DFT results

B2 Co1 Fe1 (space group Pmc21, orthorhombic), -1.2% isotropic strain within the (001) plane / PBEsol / magnetic moment per atom: 0.27 μB/atom
C2 Hf1 Si1 (space group R3m, rhombohedral) / PET-OMat-S (machine-learned potential) (remark: without LO-TO splitting) / ω_max(Γ): 762 cm^-1
Li4H4SeSO10 (space group P1), -0.5% uniaxial strain along [100] / PET-MAD-S 1.6 (machine-learned potential) / mean atomic volume: 10.6 Å³/atom
Al1 N3 Sc1 Y1 (space group P3m1, trigonal) / r2SCAN (remark: doubtful: it includes the strain energy of another functional's geometry) / formation energy from the elements: -1.68 eV/atom